{"compound": "AlOs", "space_group": "Pm-3m", "system": "vacancy-assisted Ag migration, substitutional on the Os site, paired with an Os vacancy, chemical potentials limited by the elemental phases or spontaneous vacancy formation, competing compounds neglected", "method": "r2SCAN", "remark": "this method missed its lab check; an upper bound; diffusion in real samples may be far faster", "activation energy of diffusion with equilibrium vacancies, Os-rich [eV]": 4.26, "activation energy of diffusion with equilibrium vacancies, Al-rich [eV]": 3.38}
{"compound": "Nb4N3", "space_group": "I4/mmm", "system": "vacancy-assisted Zn migration, substitutional on the Nb site, paired with a Nb vacancy, chemical potentials limited by the elemental phases or spontaneous vacancy formation, competing compounds neglected", "method": "optB86b-vdW on r2SCAN geometries", "remark": "the same calculation in r2SCAN missed its lab check; diffusion in real samples may be far faster", "activation energy of diffusion with equilibrium vacancies, Nb-rich [eV]": 5.28, "activation energy of diffusion with equilibrium vacancies, N-rich [eV]": 3.27}
{"compound": "TiRu", "space_group": "Pm-3m", "system": "vacancy-assisted La migration, substitutional on the Ti site, paired with a Ti vacancy, chemical potentials limited by the elemental phases or spontaneous vacancy formation, competing compounds neglected", "method": "optB86b-vdW on r2SCAN geometries", "remark": "the same calculation in r2SCAN missed its lab check; an upper bound; diffusion in real samples may be far faster", "activation energy of diffusion with equilibrium vacancies, Ru-rich [eV]": 4.04, "activation energy of diffusion with equilibrium vacancies, Ti-rich [eV]": 5.57}
{"compound": "RuAl", "space_group": "Pm-3m", "system": "Sb migration by the vacancy mechanism, starting from Sb on Ru's site and a vacancy of Ru, whose lowest pair has Sb moved to Al's site, rich limits set by the pure elements or spontaneous vacancies, ignoring other compounds", "method": "r2SCAN", "remark": "this method missed its lab check; may not be converged with the cell's size; an upper bound; diffusion in real samples may be far faster", "activation energy of diffusion with equilibrium vacancies, Ru-rich [eV]": 3.94, "activation energy of diffusion with equilibrium vacancies, Al-rich [eV]": 2.52}
{"compound": "TiB2", "space_group": "P6/mmm", "system": "Os migration by the vacancy mechanism, on Ti's site, paired with a vacancy of Ti, rich limits set by the pure elements or spontaneous vacancies, ignoring other compounds", "method": "optB86b-vdW on r2SCAN geometries", "remark": "the same calculation in r2SCAN missed its lab check; may not be converged with the cell's size; diffusion in real samples may be far faster", "activation energy of diffusion with equilibrium vacancies, Ti-rich [eV]": 10.20, "activation energy of diffusion with equilibrium vacancies, B-rich [eV]": 6.91}
{"compound": "Al3Nb", "space_group": "I4/mmm", "system": "vacancy-assisted Na migration, substitutional on the Al site, paired with an Al vacancy, chemical potentials limited by the elemental phases or spontaneous vacancy formation, competing compounds neglected", "method": "r2SCAN", "remark": "this method missed its lab check; an upper bound; diffusion in real samples may be far faster", "activation energy of diffusion with equilibrium vacancies, Nb-rich [eV]": 3.30, "activation energy of diffusion with equilibrium vacancies, Al-rich [eV]": 3.94}
{"compound": "RuSi", "space_group": "Pm-3m", "system": "vacancy-assisted Be migration, substitutional on the Ru site, paired with a Ru vacancy, chemical potentials limited by the elemental phases or spontaneous vacancy formation, competing compounds neglected", "method": "PBEsol on r2SCAN geometries", "remark": "the same calculation in r2SCAN missed its lab check; an upper bound; diffusion in real samples may be far faster", "activation energy of diffusion with equilibrium vacancies, Ru-rich [eV]": 4.76, "activation energy of diffusion with equilibrium vacancies, Si-rich [eV]": 3.84}
{"compound": "W2C", "space_group": "P-31m", "system": "vacancy-assisted Be migration, substitutional on the W site, paired with a W vacancy, chemical potentials limited by the elemental phases or spontaneous vacancy formation, competing compounds neglected", "method": "PBEsol on r2SCAN geometries", "remark": "the same calculation in r2SCAN missed its lab check; diffusion in real samples may be far faster", "activation energy of diffusion with equilibrium vacancies, W-rich [eV]": 4.27, "activation energy of diffusion with equilibrium vacancies, C-rich [eV]": 4.16}